{"compound": "H interstitial in low-density amorphous InGaZnO4 (4.75 g/cm³)", "system": "mean over O sites bonded to 1 In + 3 Zn", "method": "DFT-r2SCAN", "remark": "a learned potential made the glass; not checked against measurements", "ΔE relative to the O-site average, q = +1 [eV]": -0.14}